compound & space group & case & theory & remark & result \\
\hline
initially bare monoclinic HfO2(-111), after adding 10.7 HF per nm² & - & one impact of a neutral 50 eV Ar atom, projectile launched perpendicular to the surface, aimed to miss hydrogen 0.3 Å deep by 1.26 Å and fluorine 0.2 Å deep by 1.79 Å, 0 K substrate, depths taken from the highest host atom, negative above it & r²SCAN molecular dynamics & the total energy wasn't well conserved; one trajectory, not a mean & projectile's kinetic energy 26.6 fs into the simulation 25.90 eV; projectile's kinetic energy 27.8 fs into the simulation 22.71 eV; projectile's kinetic energy 47.2 fs into the simulation 4.15 eV; projectile's kinetic energy 75 fs into the simulation 6.18 eV; projectile's kinetic energy 107.6 fs into the simulation 6.67 eV; projectile's kinetic energy 129.6 fs into the simulation 6.64 eV \\
θ-Al$_{2}$O$_{3}$ & C2/m, No. 12 & magnesium–magnesium defect pair (Mg$_{\mathrm{Al}}$–Mg$_{\mathrm{Al}}$), charge +1, spin 3/2, on the Al site with 4 O at a mean 1.77 Å and the Al site with 6 O at a mean 1.93 Å, about C1 symmetry, nucleus: O with 1 Al at 1.88 Å and 2 Mg at 1.91 to 2.06 Å, with the most spin & r²SCAN on HSE06 geometries & in a test radical the isotropic part was over 25% off the all-electron value & a$_{iso}$(¹⁷O) -29.5 MHz; ¹⁷O dipolar hyperfine coupling T (A∥ = a$_{iso}$ + 2T) -37.9 MHz \\
CoSi$_{2}$ & Fm$\bar{3}$m, No. 225 & cleavage along a (111) plane doped with As at Si sites, fluorite-type structure, 2.05 As per nm² (1 per 4 primitive surface cells), charge-neutral cell, cleaved between atomic planes 1.53 Å apart, Si-terminated on both sides & r2SCAN & - & decohesion energy without relaxation at a separation of 0.25 Å beyond the equilibrium interplanar spacing 0.386 J m⁻²; decohesion energy without relaxation at a separation of 0.4 Å beyond the equilibrium interplanar spacing 0.783 J m⁻²; decohesion energy without relaxation at a separation of 0.45 Å beyond the equilibrium interplanar spacing 0.919 J m⁻²; decohesion energy without relaxation at a separation of 0.65 Å beyond the equilibrium interplanar spacing 1.441 J m⁻²; decohesion energy without relaxation at a separation of 0.9 Å beyond the equilibrium interplanar spacing 1.990 J m⁻²; decohesion energy without relaxation at a separation of 1.4 Å beyond the equilibrium interplanar spacing 2.623 J m⁻² \\
the reaction Si2Cl6* → 2 SiCl3* on Si-terminated PtSi(011) (axes b < a < c) precovered with 3.8 CH2CHCH2 per nm² & - & 1.58 nm² cell & r²SCAN+rVV10//rev-vdW-DF2 & the same calculation in rev-vdW-DF2 missed its lab check on clean surfaces' barriers; the barrier may be too low, as DFT didn't follow the whole path; DFT didn't follow the whole path & activation energy (E$_{a}$) relative to the adsorbed reactant state 1.50 eV; E$_{TS}$ − E(gas-phase reactant) 0.83 eV \\
wurtzite AlN & P63mc & Li on Al's site next to Zn on Al's site, charge 0, spin 3/2, about Cs symmetry, nucleus: Zn with 4 N at 1.98 to 2.04 Å, part of the defect, 3.78 Å from the atom with the most spin & PBEsol on HSE06 geometries & - & quadrupole coupling constant of ⁶⁷Zn 19.6 MHz; spin-up minus spin-down electron count in the atom's Voronoi cell 0.066 electrons \\
wurtzite ZnO & - & indium–nitrogen defect pair (In$_{\mathrm{Zn}}$–N$_{\mathrm{O}}$), charge +1, spin 1/2, about C1 symmetry, nucleus: In with 3 O at 2.05 to 2.07 Å and 1 N at 2.07 Å, part of the defect, 2.07 Å from the atom with the most spin & r²SCAN on HSE06 geometries & - & NQCC of ¹¹⁵In -163 MHz; spin-up minus spin-down electron count in the atom's Voronoi cell -0.004 electrons \\
AlCl3* → AlCl2* + Cl* on Al/Ni-terminated NiAl(110) with 3.2 preadsorbed CH2CHCH2 per nm² & - & simulation cell of 0.94 nm² in the surface plane & rev-vdW-DF2 & the surface itself rearranges & Al-Cl bond length in the transition state (breaking bond) 3.06 Å; ν‡ (magnitude of the imaginary frequency, fixed slab) 86 cm^-1; net Bader charge of the adsorbate at the transition state -0.17 e; ZPE difference between transition state and initial state -0.01 eV \\
silanol-terminated SiO$_{2}$ (α-cristobalite, (101) face) with 4.9 single ≡Si–OH sites per nm² & - & S atom (in C8H19MoN2S; bonded to H and Mo; accepting an H bond from O) of the adsorbed product of the step O-Mo(NtBu)2(NMe2)* + H2S → O-Mo(NtBu)2(SH)* + HNMe2 (earlier: Mo(NtBu)2(NMe2)2 binds at O-H and loses NMe2 as HNMe2), θ = 0.61 nm⁻² & r²SCAN on r²SCAN+rVV10 geometries & the product may have lower forms & Bader effective charge of sulfur in the ground state -0.42 e; final-state Bader charge of S, including the core-hole charge -0.28 e; gain in QTAIM electron population of the adsorbate due to the core hole (exaggerates the charge transfer) 0.15 \\
amorphous ternary oxide containing gallium and zinc in a mole ratio of 5 to 1 & - & O atom (bonded to 2 Ga and 1 Zn; 3.00 Å from the defect) at an O vacancy (charge 0; the missing O was bonded to 2 Ga and 1 Zn; nearest metals Ga at 1.3 Å, Zn at 1.8 Å, Ga at 2.4 Å, Ga at 2.9 Å and Zn at 3.5 Å) & LAK on r²SCAN geometries & such values missed their lab check; a learned potential made the glass & ¹⁷O quadrupolar coupling constant C_Q 4.93 MHz \\
adsorbed Al(CH$_{3}$) on RhAl(110) (mixed Al/Rh termination, C precoverage 8.9 nm⁻²) & - & surface cell area 1.01 nm² & RPBE//rev-vdW-DF2 & the same calculation in rev-vdW-DF2 missed its lab check on clean surfaces; the surface itself rearranges; the layer rearranges into a lower form than its reference; may include a further rebuilding of the surface; the layer is metastable & formation energy relative to Al(s), CH$_{4}$(g) and H$_{2}$(g) -1.40 eV; ΔE$_{ads}$ relative to the clean surface (positive = weaker adsorption) -0.76 eV \\
Ni(cyclo[CCHCHCHCH]) adsorbed on Si-terminated NiSi2(111) precovered with 15.6 Ni per nm² & - & surface cell area 1.15 nm² & rev-vdW-DF2 & this method missed its lab check on clean surfaces; an adsorbed state may be short-lived; it binds differently on the clean surface & ΔE$_{ads}$ relative to the clean surface (positive = weaker adsorption) 0.42 eV \\
amorphous ternary oxide containing gallium and zinc in a mole ratio of 1 to 2 & - & O atom (bonded to 1 Ga and 3 Zn at 1.92 to 2.13 Å), undefected host, quenched structure no. 5 & HSE06 on r²SCAN geometries & such values missed their lab check; a learned potential made the glass & ¹⁷O quadrupolar coupling constant C_Q 3.09 MHz \\
Ru(0001)-(2×2)-O (hcp hollow, 1/4 ML) & - & band of the Hf-Cl stretch of Cl bonded to Hf (one mode per cell) at the reacting site after the step HfCl4 → HfCl3* + Cl*, cell area 1.0 nm² & r²SCAN+rVV10 & not checked against measurements; the product may have lower forms & per-cell infrared absorption intensity for light polarized normal to the surface 39 km/mol \\
Si$_{2}$H$_{6}$(ad) on a Mo(321) slab preloaded with 1.8 acac ligands per nm² & - & 1.67 nm² cell, acac: acetylacetonate & RPBE//rev-vdW-DF2 & the same calculation in rev-vdW-DF2 missed its lab check on clean surfaces; an adsorbed state may be short-lived; only a state on top of the layer, and a chemisorbed one may have been missed; it may split as it lands; the layer has a lower arrangement that the search missed & ΔE$_{ads}$ (negative for stable adsorption) 0.26 eV \\
prereaction complex for gas-phase formation of W(CH$_{3}$CH$_{2}$O)Cl$_{4}$ and HCl from WCl$_{5}$ and CH$_{3}$CH$_{2}$OH by protonolysis & - & 2S+1 = 2 & PW6B95-D3(BJ)//ωB97X-D3(BJ) & not checked against measurements; strong spin-orbit coupling is left out & ΔH_298 with respect to the isolated reactants -82.6 kJ mol⁻¹ \\
W(C$_{2}$H$_{4}$)Cl$_{5}$* dissociation into WCl$_{5}$* and C$_{2}$H$_{4}$* on W(110) & - & - & rev-vdW-DF2 & this method missed its lab check; the path may rise further; only an estimate, as no saddle converged & activation energy (E$_{a}$) relative to the adsorbed reactant state 0.02 eV \\
rocksalt MgO & - & fluorine–hydrogen defect pair (F$_{\mathrm{O}}$–H$_{\mathrm{i}}$), charge +1, spin 1/2, about C3v symmetry, nucleus: Mg with 1 H at 2.00 Å and 6 O at 2.08 to 2.16 Å, 2.0 Å from the atom with the most spin & r²SCAN on HSE06 geometries & this charge is never the stable one & e²qQ/h for ²⁵Mg 0.42 MHz; spin-up minus spin-down electron count in the atom's Voronoi cell -0.006 electrons \\
hydroxylated rutile SnO$_{2}$(110) with 4.7 terminal and 4.7 bridging OH per nm² & - & O atom (in C2H8NOSn; bonded to H and Sn) of the adsorbed product of the step (O)2Sn(NMe2)2* + H2O → (O)2Sn(NMe2)(OH)* + HNMe2 (earlier: Sn(NMe2)4 binds at O-H and loses NMe2 as HNMe2, then the grafted group loses NMe2 as HNMe2 to another O-H), θ = 0.78 nm⁻² & PBEsol ΔSCF on r²SCAN+rVV10 geometries & not checked against measurements; one NMe2 had taken a further hydrogen beforehand, which the equation doesn't show; the product may have lower forms & O 1s binding energy shift relative to O bonded to 2 H in gas-phase H$_{2}$O -2.94 eV \\
an O vacancy near the interface of SiO2 on the polar faces of 4H-SiC (model 3) & - & 3.8 Å into the amorphous SiO2 from interface 1, the Si face, (0001), of 4H-SiC against SiO2, at a site bonded to 2 Si, Fermi level at the VBM of 4H-SiC, against O2 molecules & HSE06 & one site in one model; includes a wider rearrangement of the stack; the carrier is trapped on other atoms nearby; its rebonding leaves an atom further out short of a bond; not checked against measurements & E$_{f}$ (q = +1) 4.93 eV \\
SiHCl3 adsorbed on Si-terminated MnP-type RhSi(011) (axes b < a < c) precovered with 7.6 Cl per nm² & - & 1.58 nm² cell & rev-vdW-DF2 & this method missed its lab check on clean surfaces & ΔE$_{ads}$ (negative for stable adsorption) -0.32 eV \\
bare (100)-oriented germanium surface with asymmetric dimers in a primitive (2×2) pattern & - & surface Ge atom (bonded to 3 Ge, and to Zr of the adsorbate; 0.3 Å below the adsorbate-free surface's top heavy atom) beside the adsorbed product of the step Zr(NMe2)4 → Zr(NMe2)3* + NMe2*, θ = 0.78 nm⁻² & r²SCAN+rVV10 & the product may have lower forms & shortest Ge–Ge bond 2.46 Å; length of the longest germanium–germanium bond 2.53 Å; Ge–Zr bond length to the adsorbate 2.72 Å \\
rutile TiO$_{2}$ & - & iron incorporated on the titanium sublattice (Fe$_{\mathrm{Ti}}$), total magnetization (μB): 5 for q = -1, 4 for q = -2 & DD-r²SCAN + one-dimensional multiphonon theory with HSE06 coupling & depends on the cell's size; from an extrapolated curve; such values missed their lab check badly, and real capture can be far faster & direct MPE electron capture cross section at 300 K (initial charge -1) 4.9e-15 cm² \\
WC & P$\bar{6}$m2, No. 187 & V_C–P complex, phosphorus with 6 W and 8 C in its coordination shell & r2SCAN & - & minimum P-W distance 2.30 Å; minimum P-C distance 2.85 Å; off-centre distance of phosphorus from the closest ideal carbon site (vacated) 0.00 Å \\
β-Ga$_{2}$O$_{3}$ & - & beryllium–lithium defect pair (Be$_{\mathrm{Ga}}$–Li$_{\mathrm{Ga}}$), charge state 0, total spin 1/2, Ga sites with CN = 4 (avg. Ga–O 1.84 Å) and CN = 4 (avg. 1.84 Å), point group ≈ C1 & r²SCAN on HSE06 geometries & - & net spin magnetization summed over all Be sites 0.00 electrons; net spin magnetization summed over all Ga sites -0.02 electrons; net spin magnetization summed over all Li sites 0.00 electrons; net spin magnetization summed over all O sites 1.03 electrons \\
aqueous cleavage of the Si-O bond of SiF-O at a corner of the prism Si6O9, on the edge between its two triangles, whose other corners bear H (a cluster model of SiO2) by OH⁻ & - & 1 M etchant, 3 more waters treated explicitly, associative channel & ωB97M-V/SMD//B3LYP-D4 & this method missed its lab check & gas-phase electronic energy term in the Gibbs free energy barrier ΔG‡ at 25 °C -53.4 kJ mol⁻¹; implicit solvation contribution to the free energy barrier at 25 °C 33.6 kJ mol⁻¹; ΔZPE‡ at 25 °C 9.2 kJ mol⁻¹; thermal enthalpy term ΔH‡_therm of the Gibbs energy of activation at 25 °C -1.6 kJ mol⁻¹; entropic barrier −TΔS‡ at 25 °C 59.1 kJ mol⁻¹ \\
PtAl2 & Fm-3m & Ga migration by the vacancy mechanism, on Al's site, paired with a vacancy of Al & RPBE on r²SCAN geometries & the same calculation in r2SCAN missed its lab check & Q at fixed vacancy concentration 0.83 eV \\
reaction Co(acac)2* → Co(CH3C(O)CHC(CH2)O)(acac)* + H* on Co/Si-terminated CoSi(100) precovered with 3.8 I per nm² & - & 1.56 nm² cell, acac: acetylacetonate & rev-vdW-DF2 & this method missed its lab check on clean surfaces' barriers; the barrier may be too high, as the path starts above the reactants' lowest state; the search may have missed a lower arrangement of the layer & E$_{TS}$ − E(gas-phase reactant) -0.72 eV; E$_{TS}$(covered) − E$_{TS}$(clean), both relative to the gas phase 1.57 eV \\
gas-phase dissociative ionization e⁻ + Cu(nacnac)(CNMe) → Cu(CNMe) + nacnac⁺ (rearranged) + 2 e⁻ & - & CNMe: methyl isocyanide, nacnac: N,N'-dimethyl-2,4-pentanediiminato & B2GP-PLYP-D3(BJ)//ωB97X-D3(BJ) & not checked against measurements & 0 K thermochemical limit for the reaction 8.94 eV \\
the reaction Ir(cyclo[CCH2CH2CHCHCH2CH2CH])(MeCp)* → Ir(MeCp)* + cyclo[CCH2CH2CHCHCH2CH2CH]* on Ir(111) precovered with 3.7 N per nm² & - & 1.61 nm² cell & rev-vdW-DF2 & DFT didn't follow the whole path & Ir-C bond length in the transition state (breaking bond) 2.76 Å; ν‡ (magnitude of the imaginary frequency, fixed slab) 48 cm^-1; net Bader charge of the adsorbate at the transition state -0.12 e; ZPE difference between transition state and initial state -0.12 eV \\
(111) surface of platinum with 25% of its fcc hollows occupied by oxygen in a 2×2 superstructure & - & O atom (in CO; bonded to C) of the adsorbed product of the step Ru(dmbd)(CO)3 → Ru(dmbd)(CO)2* + CO* (dmbd = 2,3-dimethylbutadiene), θ = 0.94 nm⁻² & PBEsol ΔSCF on r²SCAN+rVV10 geometries & not checked against measurements; the program warned about the relaxation's electronic state; the product may have lower forms & O 1s CLS after adding the surface's pre-adsorption work function (ref. O bonded to C in Ru(dmbd)(CO)$_{3}$ gas) -0.53 eV \\
amorphous In-Ga-Zn oxide (In:Ga:Zn = 2:1:3) & - & O atom (bonded to 2 Ga and 1 Zn; 3.89 Å from the defect) at an O vacancy with two H 3.6 and 3.9 Å away (charge +2; as one H on metal and a hydroxyl; the missing O was bonded to 1 In and 3 Zn; the metals nearest to the vacant site are Zn at 1.7 Å, Zn at 2.2 Å, Zn at 2.2 Å, In at 2.5 Å and Zn at 3.0 Å) & r2SCAN & such values missed their lab check; a learned potential made the glass & ¹⁷O quadrupolar coupling constant C_Q 4.76 MHz; quadrupolar asymmetry 0.46 \\
Si(100)-(2×1) with every dimer capped by one OH and one H, the OH groups aligned on one side of the row & - & O atom (in CH2O; bonded to C, and to Si of the surface) of reacted HCHO (inserted into a surface Si-Si bond), θ = 0.85 nm⁻² & r²SCAN on r²SCAN+rVV10 geometries & the surface is metastable, as it has a lower form; other products may be lower & Bader effective charge of oxygen in the ground state -1.40 e; final-state Bader charge of O, including the core-hole charge -0.81 e; gain in QTAIM electron population of the adsorbate due to the core hole (exaggerates the charge transfer) 0.33 \\